First-principles data

- CrHfF6 [I4/mmm], under 9 GPa: PBEsol a 5.503 Å, cell parameter along the c axis 8.129 Å, density 4.647 g/cc, average distance from each atom to its closest neighbor 1.935 Å, shortest Cr–neighbor distance in the first coordination shell 1.929 Å, maximum distance from Cr to its first-shell neighbors 1.929 Å